Calculations on a sheet of Sn2S3Se with WC (remark: doubtful: the cells may differ in a second way, such as a distortion that only some of them made, so their differences needn't come from the stated change) yield an ionisation energy of 6.57 eV.

With r²SCAN, we obtain for ordered PbZr0.5Ti0.5O3 in R3m a directionally averaged hole effective mass (harmonic mean) of 0.658 m_e.

With MACE-MPA-0 (machine-learned potential), we obtain for TiMg2SiO6 in R3 (remark: without LO-TO splitting) a maximum zone-center phonon frequency (no LO-TO splitting) of 718 cm-1.

Calculations on CuAgLiTe2 in C2/m with GGA-PBEsol yield a mean distance between the tellurium site and the 6 closest atoms of 2.765 Å.

When SrO (Fm-3m) at ambient pressure is measured, the band gap is 5.8 eV. Calculations on rock-salt strontium monoxide (P = 8 GPa) with GGA-PBE yield a calculated E_gap of 3.24 eV.

Calculations on InBi in P4/mmm with SCAN yield a mean density of states in a window of roughly ±0.2 eV centred on EF of 0.494 states/eV per atom.

Calculations on Ni3IrSi2 in P-3m1 with GGA-PBE yield a ΔHf of -0.51 eV per atom.

With PET-OMat-S (machine-learned potential), we obtain for VTaH in Cm ((001) in-plane biaxial strain of -1%) a mean atomic volume of 11.4 Å³/atom.

With PET-MAD-S 1.6 (machine-learned potential), we obtain for Cd2SrAs2 in P-3m1 (remark: without LO-TO splitting) a maximum zone-center phonon frequency (no LO-TO splitting) of 160 cm-1.

With GGA-PBE, we obtain for a freestanding sheet of indium(II) selenide an ionisation energy of 6.05 eV.

With GGA-PBE, we obtain for Fe6Ru in C2/m a calculated E_gap of 0.00 eV.

Calculations on ordered WSe0.5Te1.5 in P-3m1 (P-3m1 site ordering, fraction of unlike pairs = 5%) with PET-OMat-S+D3(BJ) (machine-learned potential) yield a mean atomic volume of 23.3 Å³/atom.

With GGA-PBEsol, we obtain for AlScBi2O6 in P4/mmm (P = 16 GPa) a calculated Eg (direct) of 1.096 eV.

Calculations on Al2InScAs4 in P4/mmm with GGA-PBEsol yield a ΔHf of -0.41 eV per atom.

With GGA-PBE, we obtain for HfZrCr3N5 in Imm2 a theoretical density of 8.016 g/cm^3, a mean NN distance of 2.126 Å, an a-axis length of 3.110 Å, a unit cell dimension b of 4.393 Å, a c-axis length of 15.04 Å and a mean distance between the chromium site and the 6 closest atoms of 2.148 Å.

With LDA, we obtain for a freestanding sheet of MoTaSe4 (uniaxial strain εyy = +1%, y in-plane and ⊥ shortest lattice vector) a work function of 5.69 eV.

Calculations on ordered Ge0.5Si0.5O2 in C2 (+0.75% [100] uniaxial strain) with GGA-PBE yield a mean atomic volume of 16.0 Å³/atom.

With PBE+D3(BJ), we obtain for CrWS2Se2 in P3m1 (ε_biax = -3% in the (0001) plane, all other strains zero) a calculated Eg (direct) of 0.754 eV.

With r2SCAN+D3(BJ), we obtain for Hf3SnO8 in Immm a ΔHf of -3.31 eV per atom.

With BLYP, we obtain for HfW2TaO8 in P2/m (remark: doubtful: it includes the strain energy of another functional's geometry) a ΔHf of -2.51 eV per atom.

With GGA-PBEsol, we obtain for Sn2Co3Mn3 in P-4m2 ((001) in-plane biaxial strain of -2.4%) a calculated E_gap of 0.00 eV.

Calculations on ordered Ge0.75Si0.25 in P63mc ((0001) in-plane biaxial strain of -2.4%) with GGA-PBEsol yield an a-axis length of 3.871 Å, a c-axis length of 13.12 Å, a theoretical density of 4.798 g/cm^3, a mean NN distance of 2.389 Å, a shortest Si–X distance (X in the first shell) of 2.380 Å and a longest Si–X distance (X = first-shell neighbor) of 2.393 Å.

With HSE06@PBE, we obtain for ZrSiC2 in P63mc a calculated E_gap of 1.31 eV.

Calculations on ordered Zr0.5Ti0.5N in P4/mmm ((110) in-plane biaxial strain of -1%) with GGA-PBEsol yield a lattice strain perpendicular to the (110) planes of 0.367 %.